Relaxed structures from a DFT study of a C vacancy near the interface of SiO2 on 4H-SiC(11-20)

They can include metastable forms and reference structures, such as a clean host or a free molecule. Learned potentials proposed many of the starting structures, and made any amorphous part.

A periodic cell (C79H4O57Si106, charge -1, net moment 1 μB), relaxed in r2SCAN:
246
Lattice="10.6618 0 0 0 10.0772 0 0.455 0.5969 26.1351" pbc="T T T"
C 8.116 2.123 0.511
Si 2.824 0.164 0.606
C 2.841 2.086 0.574
C 4.572 7.088 0.634
C 6.436 9.532 0.625
Si 8.139 0.223 0.71
Si 4.589 5.196 0.697
C 10.07 7.23 0.726
Si 6.365 7.636 0.653
C 1.104 9.521 0.738
Si 1.038 2.644 0.766
Si 6.346 2.739 0.758
C 0.956 4.541 0.766
C 6.358 4.611 0.8
Si 9.942 5.362 0.77
Si 1.195 7.678 0.875
Si 9.044 2.741 2.127
Si 0.152 0.183 2.213
Si 5.474 0.162 2.162
C 5.485 2.051 2.245
Si 3.72 2.68 2.173
C 3.711 4.565 2.222
C 7.297 7.121 2.206
Si 3.746 7.724 2.235
Si 9.074 7.783 2.223
C 3.7 9.628 2.176
C 9.041 9.671 2.217
C 0.144 2.068 2.257
C 9.053 4.633 2.253
Si 1.938 5.175 2.277
Si 7.274 5.237 2.294
C 2.009 7.046 2.357
Si 2.832 0.18 3.734
C 2.824 2.074 3.726
C 8.163 2.102 3.707
C 1.06 9.623 3.749
C 6.389 9.63 3.713
Si 8.16 0.209 3.751
Si 1.042 2.694 3.789
Si 6.381 2.697 3.771
C 1.049 4.577 3.806
C 6.381 4.587 3.797
Si 4.609 5.214 3.768
Si 9.942 5.227 3.794
C 4.644 7.113 3.757
C 9.949 7.129 3.768
Si 1.07 7.733 3.817
Si 6.412 7.746 3.754
Si 0.172 0.183 5.302
Si 5.502 0.183 5.274
C 0.164 2.075 5.317
C 5.498 2.076 5.299
Si 3.72 2.7 5.282
Si 9.052 2.709 5.284
C 3.724 4.59 5.302
C 9.056 4.597 5.317
Si 1.95 5.219 5.333
Si 7.279 5.224 5.323
C 1.962 7.115 5.34
C 7.293 7.12 5.29
Si 3.74 7.74 5.303
Si 9.065 7.75 5.308
C 3.726 9.629 5.268
C 9.053 9.64 5.284
Si 2.843 0.184 6.819
Si 8.172 0.19 6.83
C 2.835 2.08 6.816
C 8.166 2.085 6.823
Si 6.388 2.705 6.843
C 6.394 4.594 6.849
Si 4.619 5.225 6.847
C 4.63 7.12 6.834
C 9.963 7.124 6.838
Si 6.407 7.746 6.831
C 1.065 9.634 6.836
C 6.397 9.634 6.809
Si 1.058 2.704 6.859
C 1.065 4.593 6.863
Si 9.953 5.228 6.854
Si 1.077 7.746 6.874
C 3.733 9.632 8.339
C 0.171 2.085 8.397
C 5.5 2.084 8.372
Si 3.722 2.708 8.365
Si 9.058 2.71 8.378
C 3.733 4.596 8.378
C 9.066 4.599 8.379
Si 1.96 5.228 8.407
Si 7.291 5.23 8.384
C 1.971 7.123 8.407
C 7.311 7.124 8.353
Si 3.745 7.746 8.389
Si 9.088 7.749 8.383
C 9.066 9.637 8.36
Si 0.18 10.265 8.39
Si 5.507 10.266 8.357
C 2.828 2.081 9.879
C 8.164 2.086 9.906
Si 6.388 2.713 9.921
C 1.074 4.607 9.944
C 6.401 4.597 9.911
Si 4.628 5.228 9.926
Si 9.962 5.232 9.921
C 4.652 7.115 9.905
C 9.993 7.126 9.92
Si 6.418 7.75 9.884
C 1.073 9.64 9.921
C 6.4 9.642 9.882
Si 2.846 10.265 9.883
Si 8.175 10.268 9.901
Si 1.06 2.714 9.951
Si 1.127 7.753 9.976
C 5.491 2.104 11.45
Si 3.708 2.693 11.426
C 3.732 4.571 11.441
C 9.064 4.599 11.439
Si 7.283 5.238 11.448
C 7.303 7.128 11.408
Si 9.086 7.757 11.446
C 9.073 9.642 11.422
C 3.733 9.664 11.38
Si 5.494 10.297 11.42
C 10.817 2.097 11.504
Si 9.047 2.712 11.452
Si 1.986 5.241 11.495
C 2.068 7.135 11.54
Si 3.911 7.789 11.525
Si 10.846 10.269 11.476
Si 6.272 7.827 12.834
C 2.775 2.045 12.892
C 6.401 9.698 12.923
Si 8.152 10.251 12.95
C 8.129 2.073 12.974
Si 6.363 2.715 13.017
C 1.111 4.635 13.044
C 6.389 4.602 12.989
Si 4.576 5.142 13.034
Si 9.98 5.245 12.958
C 9.989 7.125 12.968
C 1.056 9.63 13.01
Si 2.847 10.226 12.964
Si 1.066 2.733 13.065
Si 1.13 7.762 13.073
C 3.843 9.602 14.284
Si 3.594 2.551 14.441
Si 9.007 2.736 14.433
C 7.212 7.18 14.394
Si 8.995 7.714 14.437
C 9.038 9.564 14.435
C 5.399 2.065 14.535
C 9.035 4.62 14.456
Si 7.275 5.323 14.462
Si 5.474 10.239 14.492
Si 10.766 10.198 14.533
C 10.757 2.031 14.599
C 3.72 4.469 14.609
Si 2.014 5.341 14.61
C 1.983 7.214 14.667
Si 3.529 8.183 15.236
H 8.525 9.937 15.33
H 2.895 2.051 15.64
O 4.817 7.271 15.717
O 0.936 5.013 15.801
O 6.432 5.032 15.838
O 9.658 6.93 15.783
O 6.244 9.487 15.763
O 5.518 2.7 15.866
Si 10 5.314 15.891
Si 6.333 7.847 15.9
O 0.581 9.464 15.923
O 8.473 2.34 15.956
O 0.36 2.42 16.017
Si 4.996 4.279 15.978
Si 1.377 8.082 16.265
O 2.867 8.579 16.697
Si 9.698 2.81 16.939
O 9.585 4.433 17.207
O 4.326 4.593 17.412
O 7.007 7.501 17.357
O 0.903 7.264 17.601
O 9.703 2.088 18.359
Si 7.026 8.095 18.87
Si 4.406 4.292 18.983
O 5.57 8.797 19.016
O 8.363 9.02 19.029
Si 1.35 7.682 19.101
O 3.931 2.795 19.297
O 2.935 7.964 19.28
O 5.947 4.436 19.436
O 0.406 8.956 19.441
O 3.606 10.383 19.549
O 3.479 5.308 19.814
Si 4.147 8.902 19.77
Si 9.246 2.174 19.9
O 7.693 2.564 20.017
Si 9.61 9.283 20.047
O 1.111 6.452 20.14
O 7.171 7.084 20.128
Si 3.233 1.689 20.216
O 1.639 1.941 20.268
O 9.509 0.729 20.535
Si 6.786 3.74 20.626
O 10.116 3.21 20.783
Si 2.318 5.66 20.884
Si 0.932 2.909 21.349
O 7.684 4.87 21.331
O 4.413 8.591 21.344
O 9.546 8.432 21.406
O 1.716 4.307 21.507
Si 7.127 6.359 21.572
O 5.78 3.2 21.744
O 3.69 1.713 21.769
O 5.599 6.359 22.116
O 2.972 6.514 22.101
Si 4.338 7.344 22.365
Si 4.954 2.17 22.644
O 0.974 2.211 22.825
O 8.032 6.977 22.767
Si 8.902 8.334 22.865
O 5.855 0.896 23
O 7.916 9.552 23.207
Si 7.145 0.676 23.943
O 8.046 2.029 23.918
O 4.408 7.906 23.879
O 4.505 2.885 24.011
O 10.043 3.753 24.044
O 10.098 8.27 23.964
Si 0.853 3.097 24.173
O 2.213 3.997 24.339
O 7.605 4.567 24.426
Si 8.64 3.297 24.735
Si 3.639 3.663 25.11
Si 3.978 8.357 25.358
Si 10.313 8.983 25.396
O 6.462 10.511 25.414
O 4.331 5.092 25.512
Si 7.791 5.802 25.491
O 7.477 7.429 25.459
O 0.987 9.952 25.506
O 3.881 9.995 25.459
O 9.17 10.128 25.522
O 0.758 2.445 25.655
H 6.025 2.912 25.726
O 9.401 5.658 25.663
O 2.493 7.743 25.691
H 1.937 5.532 26.03

A periodic cell (C79H4O57Si106, charge +2), relaxed in r2SCAN:
246
Lattice="10.6618 0 0 0 10.0772 0 0.455 0.5969 26.1351" pbc="T T T"
C 8.106 2.124 0.512
Si 2.815 0.176 0.604
C 2.832 2.092 0.576
C 4.56 7.091 0.642
Si 6.352 7.635 0.648
C 6.424 9.532 0.614
Si 8.128 0.228 0.703
Si 4.577 5.2 0.693
C 10.059 7.231 0.731
C 1.093 9.525 0.739
Si 1.028 2.646 0.758
Si 6.335 2.739 0.751
C 0.943 4.543 0.767
C 6.344 4.61 0.799
Si 9.929 5.361 0.763
Si 1.182 7.673 0.875
Si 9.03 2.74 2.117
Si 0.136 0.184 2.217
Si 5.462 0.164 2.153
C 5.473 2.051 2.248
Si 3.709 2.683 2.168
C 3.698 4.566 2.226
C 7.282 7.12 2.211
Si 3.733 7.725 2.232
Si 9.058 7.781 2.22
C 3.686 9.629 2.185
C 9.027 9.669 2.221
C 0.133 2.067 2.258
C 9.039 4.631 2.254
Si 1.923 5.174 2.271
Si 7.259 5.235 2.286
C 1.997 7.046 2.363
Si 2.818 0.182 3.733
Si 8.144 0.208 3.747
C 2.811 2.072 3.733
C 8.15 2.1 3.713
Si 6.396 7.743 3.749
C 6.373 9.627 3.718
Si 1.029 2.693 3.782
Si 6.367 2.696 3.765
C 1.034 4.574 3.809
C 6.366 4.584 3.801
Si 4.594 5.212 3.762
Si 9.926 5.223 3.787
C 4.627 7.111 3.766
C 9.933 7.126 3.774
Si 1.053 7.73 3.812
C 1.045 9.62 3.757
Si 0.154 0.182 5.297
Si 5.487 0.181 5.27
C 0.15 2.071 5.323
C 5.485 2.072 5.308
Si 3.707 2.697 5.276
Si 9.038 2.706 5.276
C 3.709 4.586 5.309
C 9.04 4.592 5.322
Si 1.935 5.215 5.323
Si 7.264 5.22 5.315
C 1.944 7.11 5.345
C 7.274 7.116 5.3
Si 3.721 7.735 5.295
Si 9.045 7.745 5.301
C 3.712 9.624 5.286
C 9.036 9.636 5.292
Si 2.82 0.183 6.818
Si 8.154 0.186 6.827
C 2.82 2.074 6.83
C 8.152 2.079 6.832
Si 6.376 2.7 6.836
Si 4.604 5.216 6.837
Si 9.936 5.221 6.845
C 4.611 7.112 6.844
C 9.941 7.117 6.847
Si 6.387 7.74 6.826
C 1.047 9.627 6.847
C 6.378 9.627 6.823
Si 1.042 2.7 6.851
C 1.049 4.588 6.868
C 6.378 4.588 6.857
Si 1.054 7.739 6.859
C 0.156 2.078 8.406
C 5.487 2.076 8.387
Si 3.711 2.699 8.358
Si 9.042 2.703 8.37
C 3.717 4.586 8.388
C 9.051 4.59 8.387
Si 1.941 5.217 8.393
Si 7.277 5.219 8.375
C 1.948 7.115 8.409
C 7.284 7.115 8.371
Si 3.718 7.737 8.365
Si 9.06 7.741 8.373
C 3.717 9.623 8.372
C 9.045 9.629 8.375
Si 0.156 10.263 8.379
Si 5.492 10.262 8.356
C 2.82 2.076 9.906
C 8.15 2.077 9.921
Si 1.037 2.704 9.945
Si 6.378 2.7 9.916
C 1.06 4.592 9.947
C 6.39 4.585 9.925
Si 4.621 5.212 9.905
Si 9.944 5.217 9.913
C 4.634 7.103 9.911
C 9.957 7.114 9.925
Si 1.071 7.744 9.937
Si 6.405 7.745 9.886
C 1.044 9.633 9.937
C 6.381 9.631 9.904
Si 2.809 10.26 9.885
Si 8.159 10.263 9.902
Si 3.703 2.698 11.427
Si 7.288 5.216 11.441
C 7.289 7.109 11.428
Si 3.749 7.728 11.409
C 3.733 9.605 11.438
C 9.038 9.63 11.448
Si 5.488 10.278 11.426
C 5.475 2.086 11.478
C 10.8 2.09 11.518
Si 9.03 2.702 11.454
C 3.729 4.603 11.463
C 9.059 4.589 11.454
Si 1.948 5.218 11.481
C 1.991 7.114 11.512
Si 9.083 7.746 11.452
Si 10.812 10.271 11.475
C 2.765 2.065 12.908
Si 6.413 7.747 12.926
Si 2.771 10.281 12.937
C 8.108 2.059 12.997
Si 6.36 2.71 13.025
C 1.104 4.631 13.05
C 6.399 4.613 13.012
Si 4.613 5.121 13.019
Si 9.97 5.236 12.969
C 9.985 7.122 12.986
C 1.034 9.63 13.024
C 6.343 9.627 12.953
Si 8.143 10.238 12.982
Si 1.032 2.739 13.07
Si 1.105 7.756 13.056
C 3.899 9.581 14.201
Si 3.598 2.608 14.437
Si 8.999 2.733 14.46
C 9.053 4.614 14.479
Si 7.312 5.301 14.507
C 7.275 7.162 14.466
Si 9.046 7.705 14.488
C 9.024 9.559 14.467
Si 10.738 10.225 14.54
C 10.75 2.041 14.605
C 5.391 2.082 14.566
C 3.75 4.53 14.598
Si 2.002 5.33 14.602
C 2.014 7.206 14.629
Si 5.543 10.273 14.559
Si 3.574 8.059 15.143
H 8.54 9.932 15.378
H 2.902 2.093 15.638
O 4.859 7.228 15.665
O 0.968 5.013 15.814
O 9.726 6.927 15.81
O 6.219 9.468 15.812
O 5.5 2.717 15.874
O 6.453 5.025 15.866
Si 10.029 5.3 15.927
O 0.586 9.501 15.913
O 8.47 2.333 15.972
O 0.355 2.426 16.012
Si 5.005 4.308 16.026
Si 6.372 7.822 15.965
Si 1.442 8.168 16.233
O 2.961 8.803 16.465
Si 9.698 2.792 16.975
O 9.603 4.42 17.224
O 4.314 4.627 17.425
O 7.018 7.472 17.396
O 1.092 7.325 17.55
O 9.707 2.053 18.369
Si 7.07 8.096 18.926
Si 4.427 4.311 19.017
O 5.639 8.845 19.02
O 8.431 8.981 19.013
Si 1.444 7.725 19.101
O 3.026 8.035 19.171
O 3.895 2.833 19.291
O 5.985 4.408 19.402
O 0.45 8.961 19.407
O 3.681 10.423 19.556
O 3.55 5.367 19.839
Si 4.215 8.942 19.784
Si 9.255 2.151 19.926
O 7.704 2.542 20.021
O 1.195 6.488 20.107
Si 9.66 9.264 20.058
Si 3.24 1.709 20.231
O 7.181 7.08 20.163
O 1.641 1.919 20.265
O 9.532 0.706 20.545
Si 6.803 3.726 20.626
O 10.129 3.208 20.77
Si 2.358 5.668 20.897
Si 0.944 2.906 21.342
O 7.696 4.857 21.331
O 4.437 8.575 21.34
O 9.591 8.401 21.403
O 1.737 4.305 21.462
Si 7.144 6.34 21.607
O 5.77 3.204 21.725
O 3.683 1.737 21.782
O 5.616 6.351 22.146
O 2.984 6.519 22.123
Si 4.358 7.34 22.384
Si 4.96 2.178 22.649
O 0.976 2.222 22.82
O 8.063 6.965 22.783
Si 8.926 8.328 22.861
O 5.86 0.898 22.987
O 7.934 9.548 23.186
Si 7.151 0.666 23.926
O 8.048 2.022 23.917
O 4.418 7.923 23.887
O 4.519 2.893 24.018
O 10.036 3.759 24.042
O 10.116 8.271 23.966
Si 0.846 3.102 24.169
O 2.208 4 24.338
O 7.589 4.563 24.425
Si 8.633 3.298 24.723
Si 3.635 3.67 25.102
Si 3.971 8.366 25.361
Si 10.304 8.979 25.397
O 6.463 10.497 25.401
O 4.316 5.1 25.515
Si 7.778 5.803 25.482
O 7.465 7.43 25.46
O 0.98 9.96 25.527
O 3.874 10.004 25.469
O 9.168 10.129 25.525
O 0.75 2.445 25.652
H 6.012 2.896 25.728
O 9.387 5.659 25.664
O 2.484 7.752 25.695
H 1.925 5.532 26.029

A periodic cell (C79H4O57Si106, charge +2), relaxed in HSE06:
246
Lattice="10.6618 0 0 0 10.0772 0 0.455 0.5969 26.1351" pbc="T T T"
C 8.106 2.115 0.541
Si 2.8 0.154 0.626
C 2.828 2.076 0.597
C 6.418 9.52 0.615
Si 8.119 0.212 0.72
Si 4.574 5.189 0.731
C 4.551 7.077 0.669
Si 6.343 7.621 0.668
Si 1.027 2.638 0.775
Si 6.333 2.726 0.777
C 0.937 4.533 0.793
C 6.337 4.596 0.836
Si 9.925 5.354 0.796
C 10.051 7.222 0.751
C 1.079 9.515 0.757
Si 1.174 7.672 0.897
Si 9.022 2.731 2.138
Si 5.449 0.15 2.157
Si 0.126 0.174 2.222
Si 3.7 2.668 2.186
C 7.271 7.109 2.234
Si 9.047 7.774 2.235
C 3.675 9.617 2.203
C 9.015 9.66 2.239
C 5.462 2.037 2.268
C 0.12 2.058 2.271
C 3.686 4.553 2.255
C 9.028 4.621 2.282
Si 1.914 5.164 2.293
Si 7.252 5.226 2.315
Si 3.719 7.715 2.251
C 1.985 7.034 2.384
Si 2.8 0.171 3.742
C 2.794 2.062 3.749
C 8.134 2.091 3.729
C 6.357 9.619 3.73
Si 8.127 0.199 3.755
Si 1.013 2.683 3.792
Si 6.352 2.685 3.78
C 1.017 4.564 3.829
C 6.349 4.574 3.825
Si 4.58 5.202 3.782
Si 9.912 5.217 3.807
C 4.614 7.101 3.787
C 9.916 7.117 3.793
Si 1.035 7.724 3.82
Si 6.38 7.736 3.763
C 1.028 9.613 3.769
Si 0.132 0.174 5.297
Si 5.465 0.172 5.274
C 0.128 2.063 5.332
C 5.463 2.064 5.322
Si 3.686 2.688 5.286
Si 9.017 2.698 5.285
C 3.688 4.578 5.329
C 9.019 4.585 5.34
Si 1.915 5.207 5.334
Si 7.244 5.212 5.332
C 7.254 7.108 5.32
Si 3.698 7.73 5.302
Si 9.023 7.739 5.31
C 3.69 9.617 5.297
C 9.014 9.629 5.305
C 1.924 7.103 5.355
Si 2.796 0.177 6.818
Si 8.128 0.18 6.829
C 2.795 2.069 6.841
C 8.126 2.072 6.842
Si 6.351 2.692 6.845
Si 4.581 5.208 6.85
Si 6.362 7.736 6.835
C 6.352 9.622 6.834
Si 1.017 2.693 6.853
C 1.023 4.581 6.878
C 6.353 4.582 6.875
Si 9.91 5.215 6.854
C 4.588 7.104 6.858
C 9.914 7.111 6.861
Si 1.024 7.735 6.853
C 1.021 9.622 6.851
C 5.458 2.071 8.398
C 10.787 2.073 8.409
Si 3.683 2.695 8.364
Si 9.012 2.696 8.374
C 3.689 4.584 8.405
C 9.02 4.585 8.398
Si 1.911 5.21 8.395
Si 7.247 5.213 8.387
C 1.915 7.109 8.402
C 7.248 7.11 8.391
Si 3.68 7.74 8.35
Si 9.022 7.739 8.375
C 3.686 9.623 8.377
C 9.014 9.625 8.382
Si 5.464 10.258 8.357
Si 10.787 10.26 8.37
C 2.788 2.079 9.914
C 8.119 2.073 9.927
Si 1.003 2.696 9.944
Si 6.347 2.693 9.925
C 1.026 4.585 9.948
C 6.358 4.585 9.94
Si 4.589 5.199 9.923
Si 9.909 5.21 9.917
C 4.604 7.097 9.934
C 9.909 7.108 9.931
Si 1.01 7.746 9.898
Si 6.374 7.75 9.9
C 1.013 9.631 9.925
C 6.349 9.628 9.913
Si 2.778 10.269 9.879
Si 8.129 10.259 9.904
Si 3.595 7.806 11.262
Si 3.668 2.675 11.444
Si 5.461 10.267 11.43
C 5.444 2.076 11.486
C 10.769 2.084 11.514
Si 8.999 2.698 11.456
C 3.697 4.599 11.486
C 9.026 4.588 11.462
Si 1.914 5.203 11.473
Si 7.251 5.204 11.458
C 1.926 7.104 11.457
C 7.242 7.105 11.456
Si 9.06 7.748 11.466
C 3.688 9.623 11.45
C 9.008 9.628 11.454
Si 10.784 10.267 11.46
C 2.736 2.032 12.923
C 8.08 2.062 13.001
Si 6.324 2.679 13.043
C 1.079 4.615 13.045
C 6.365 4.602 13.027
Si 9.947 5.228 12.972
C 9.96 7.115 13.005
Si 1.072 7.75 13.003
Si 6.525 7.815 12.98
C 1.002 9.62 12.991
C 6.314 9.644 12.977
Si 2.757 10.232 12.976
Si 8.121 10.245 12.988
Si 1.008 2.718 13.062
Si 4.57 5.028 13.062
Si 3.936 7.604 14.266
C 3.757 9.48 14.412
Si 3.564 2.561 14.458
Si 8.985 2.733 14.455
C 9.039 4.614 14.478
Si 7.298 5.292 14.511
C 2.138 7.171 14.458
C 7.273 7.158 14.506
Si 9.053 7.71 14.538
C 9.005 9.564 14.477
Si 10.725 10.217 14.509
C 5.356 2.033 14.574
C 10.73 2.039 14.597
C 3.718 4.475 14.627
Si 1.984 5.309 14.587
Si 5.464 10.217 14.572
H 8.52 9.948 15.383
O 4.798 7.205 15.613
H 2.87 2.065 15.661
O 3.162 9.393 15.724
O 0.958 5.084 15.812
O 0.651 9.43 15.805
O 6.188 9.447 15.818
O 5.481 2.669 15.867
O 6.436 4.994 15.853
Si 10.014 5.315 15.925
O 9.697 6.926 15.853
Si 1.864 8.365 15.932
O 8.462 2.342 15.965
O 0.337 2.448 15.976
Si 5.005 4.254 16.036
Si 6.298 7.811 15.985
Si 9.69 2.806 16.958
O 9.603 4.428 17.213
O 1.72 7.579 17.308
O 4.366 4.592 17.445
O 6.915 7.466 17.425
O 9.694 2.069 18.344
Si 1.732 7.771 18.931
Si 7.148 8.097 18.938
Si 4.552 4.266 19.025
O 8.592 8.834 18.963
O 5.841 9.026 19.132
O 3.294 8.056 19.203
O 3.958 2.819 19.299
O 0.596 8.867 19.286
O 6.12 4.285 19.361
O 3.742 10.442 19.615
O 1.411 6.446 19.802
Si 9.325 2.097 19.923
O 3.762 5.341 19.895
Si 4.4 9.021 19.865
Si 9.825 9.175 19.988
O 7.778 2.445 20.148
O 7.177 7.048 20.144
Si 3.301 1.732 20.27
O 1.709 1.955 20.28
O 9.689 0.632 20.427
O 10.179 3.183 20.742
Si 6.883 3.677 20.661
Si 2.468 5.697 20.793
Si 1 2.964 21.324
O 7.732 4.857 21.34
O 1.762 4.384 21.382
O 9.733 8.393 21.385
O 4.586 8.637 21.415
Si 7.167 6.339 21.604
O 3.731 1.768 21.819
O 5.812 3.222 21.752
O 3.007 6.613 22.014
O 5.65 6.358 22.174
Si 4.399 7.361 22.393
Si 5.01 2.197 22.687
O 8.107 7.01 22.728
O 1.02 2.309 22.809
Si 8.997 8.352 22.82
O 5.915 0.921 23.011
O 8.011 9.583 23.14
Si 7.209 0.658 23.941
O 4.392 7.884 23.916
O 8.089 2.021 23.96
O 4.541 2.904 24.048
O 10.137 8.277 23.973
O 10.047 3.772 24.075
Si 0.863 3.135 24.184
O 2.227 4.021 24.369
O 7.596 4.554 24.464
Si 8.652 3.302 24.767
Si 3.645 3.664 25.134
Si 3.958 8.346 25.387
Si 10.306 8.975 25.411
O 6.49 10.464 25.399
Si 7.772 5.787 25.527
O 7.451 7.406 25.487
O 3.874 9.982 25.499
O 9.153 10.105 25.544
O 4.322 5.088 25.555
O 0.97 9.949 25.552
O 0.765 2.45 25.654
O 9.379 5.641 25.706
O 2.474 7.739 25.724
H 6.013 2.88 25.752
H 1.916 5.527 26.057

A periodic cell (C79H4O57Si106, charge +1, net moment 1 μB), relaxed in HSE06:
246
Lattice="10.6618 0 0 0 10.0772 0 0.455 0.5969 26.1351" pbc="T T T"
C 8.109 2.116 0.536
Si 2.811 0.155 0.622
C 2.837 2.077 0.588
C 6.424 9.525 0.633
Si 8.128 0.215 0.728
Si 4.582 5.189 0.717
C 4.562 7.079 0.652
C 10.063 7.222 0.746
Si 6.355 7.625 0.668
C 1.089 9.514 0.75
Si 1.036 2.638 0.776
Si 6.34 2.732 0.775
C 0.95 4.534 0.786
C 6.348 4.602 0.828
Si 9.937 5.355 0.789
Si 1.187 7.671 0.892
Si 9.036 2.732 2.136
Si 0.143 0.175 2.221
Si 5.465 0.151 2.169
Si 3.713 2.67 2.181
C 3.702 4.554 2.242
C 7.289 7.113 2.225
Si 3.737 7.716 2.243
Si 9.065 7.776 2.233
C 3.691 9.619 2.194
C 9.033 9.662 2.236
C 5.476 2.039 2.263
C 0.136 2.059 2.27
C 9.044 4.623 2.273
Si 1.931 5.166 2.287
Si 7.268 5.23 2.309
C 2.003 7.036 2.375
Si 2.822 0.172 3.74
C 2.814 2.064 3.74
C 8.154 2.093 3.722
C 6.379 9.621 3.728
Si 8.149 0.201 3.757
Si 1.034 2.685 3.792
Si 6.372 2.687 3.777
C 1.039 4.567 3.821
C 6.371 4.577 3.814
Si 4.601 5.205 3.773
Si 9.934 5.218 3.801
C 4.636 7.104 3.772
C 9.94 7.119 3.782
Si 1.06 7.725 3.82
Si 6.402 7.738 3.759
C 1.05 9.614 3.763
Si 0.16 0.175 5.299
Si 5.491 0.175 5.274
C 0.153 2.065 5.327
C 5.488 2.066 5.313
Si 3.711 2.69 5.28
Si 9.043 2.7 5.282
C 3.715 4.581 5.314
C 9.046 4.587 5.329
Si 1.942 5.21 5.33
Si 7.271 5.215 5.324
C 1.953 7.105 5.349
C 7.283 7.11 5.304
Si 3.728 7.731 5.298
Si 9.053 7.741 5.306
C 3.716 9.619 5.284
C 9.042 9.631 5.296
Si 2.829 0.177 6.815
Si 8.16 0.182 6.826
C 2.825 2.071 6.827
C 8.156 2.075 6.832
Si 6.38 2.696 6.839
Si 4.612 5.214 6.839
Si 9.944 5.218 6.848
C 4.62 7.109 6.842
C 9.951 7.114 6.846
Si 6.395 7.738 6.827
C 1.054 9.624 6.845
C 6.385 9.624 6.821
Si 1.048 2.695 6.853
C 1.055 4.584 6.87
C 6.385 4.584 6.859
Si 1.062 7.737 6.862
C 0.161 2.076 8.403
C 5.491 2.074 8.382
Si 3.716 2.696 8.355
Si 9.048 2.7 8.368
C 3.724 4.586 8.383
C 9.057 4.588 8.384
Si 1.95 5.217 8.392
Si 7.285 5.218 8.374
C 1.958 7.113 8.406
C 7.294 7.114 8.365
Si 3.727 7.739 8.362
Si 9.069 7.741 8.37
C 3.722 9.624 8.356
C 9.053 9.628 8.368
Si 0.165 10.259 8.376
Si 5.497 10.259 8.35
C 2.826 2.075 9.894
C 8.155 2.077 9.912
Si 1.046 2.701 9.941
Si 6.383 2.699 9.911
C 1.068 4.591 9.94
C 6.397 4.586 9.917
Si 4.629 5.216 9.899
Si 9.953 5.218 9.906
C 4.643 7.106 9.903
C 9.969 7.113 9.915
Si 1.083 7.746 9.935
Si 6.412 7.748 9.878
C 1.057 9.633 9.925
C 6.388 9.633 9.892
Si 2.828 10.254 9.876
Si 8.166 10.262 9.892
Si 3.708 2.697 11.416
Si 9.037 2.701 11.444
C 9.066 4.59 11.44
Si 7.296 5.222 11.43
C 7.298 7.114 11.415
Si 3.762 7.742 11.404
Si 9.091 7.75 11.436
C 3.73 9.616 11.414
C 9.054 9.633 11.427
Si 5.491 10.275 11.414
C 5.481 2.088 11.463
C 10.807 2.091 11.506
C 3.737 4.606 11.45
Si 1.958 5.222 11.472
C 2.003 7.116 11.505
Si 10.825 10.269 11.463
C 2.769 2.062 12.888
Si 9.98 5.239 12.95
Si 6.416 7.765 12.907
C 6.364 9.64 12.935
Si 2.798 10.265 12.925
C 8.115 2.061 12.98
Si 6.365 2.711 13.008
C 1.112 4.632 13.035
C 6.407 4.619 12.993
Si 4.623 5.127 12.999
C 9.993 7.122 12.964
Si 1.115 7.762 13.05
C 1.046 9.634 13.003
Si 8.149 10.235 12.952
Si 1.043 2.735 13.056
C 3.868 9.612 14.244
Si 3.611 2.611 14.406
Si 9.012 2.731 14.437
C 7.279 7.169 14.445
C 9.036 9.561 14.439
C 5.4 2.086 14.538
C 9.058 4.615 14.456
Si 7.316 5.31 14.486
Si 9.051 7.709 14.458
Si 10.754 10.215 14.52
Si 5.529 10.271 14.513
C 10.761 2.039 14.596
C 3.76 4.541 14.571
Si 2.014 5.345 14.58
C 2.007 7.216 14.627
Si 3.549 8.115 15.188
H 8.539 9.931 15.343
H 2.916 2.134 15.621
O 4.859 7.265 15.635
O 5.51 2.721 15.835
O 0.977 5.015 15.788
O 6.452 5.036 15.842
O 9.732 6.927 15.777
O 6.237 9.49 15.774
Si 10.041 5.305 15.893
Si 6.365 7.849 15.932
O 0.595 9.481 15.891
O 8.489 2.341 15.954
O 0.364 2.431 15.982
Si 5.013 4.304 15.993
Si 1.406 8.123 16.247
O 2.913 8.683 16.574
Si 9.717 2.807 16.944
O 9.617 4.431 17.193
O 4.325 4.602 17.4
O 6.999 7.508 17.377
O 0.992 7.305 17.573
O 9.734 2.089 18.35
Si 7.025 8.105 18.909
Si 4.397 4.311 18.992
O 5.574 8.808 19.022
O 8.362 9.018 19.032
Si 1.369 7.718 19.107
O 2.944 8.039 19.232
O 3.886 2.83 19.286
O 5.938 4.435 19.425
O 0.381 8.958 19.411
O 3.658 10.427 19.555
O 3.482 5.357 19.784
Si 4.158 8.938 19.791
Si 9.257 2.189 19.895
O 7.713 2.605 19.966
O 1.134 6.482 20.121
O 7.167 7.084 20.139
Si 9.603 9.291 20.059
Si 3.239 1.714 20.235
O 1.643 1.929 20.289
O 9.495 0.741 20.518
Si 6.793 3.748 20.616
O 10.131 3.219 20.769
Si 2.326 5.675 20.875
O 7.674 4.882 21.327
Si 0.94 2.918 21.354
O 9.553 8.458 21.421
O 4.398 8.6 21.352
O 1.729 4.316 21.471
Si 7.126 6.368 21.59
O 5.804 3.181 21.728
O 3.702 1.745 21.778
O 5.6 6.385 22.127
O 2.974 6.521 22.09
Si 4.332 7.354 22.38
Si 4.969 2.185 22.658
O 0.973 2.241 22.832
O 8.042 6.989 22.766
Si 8.905 8.347 22.88
O 5.856 0.909 23.03
O 7.912 9.555 23.226
O 4.384 7.908 23.892
Si 7.145 0.676 23.97
O 8.048 2.024 23.956
O 4.515 2.916 24.012
O 10.096 8.276 23.98
O 10.036 3.75 24.073
Si 0.848 3.104 24.192
O 2.209 3.997 24.365
O 7.599 4.558 24.46
Si 8.638 3.294 24.765
Si 3.638 3.663 25.122
Si 3.963 8.351 25.375
Si 10.306 8.979 25.414
O 6.464 10.505 25.44
O 4.322 5.086 25.541
Si 7.785 5.79 25.521
O 7.468 7.412 25.485
O 0.977 9.945 25.542
O 3.874 9.985 25.487
O 9.161 10.116 25.549
O 0.758 2.442 25.669
H 6.015 2.904 25.745
O 9.393 5.644 25.694
O 2.483 7.738 25.715
H 1.929 5.526 26.048
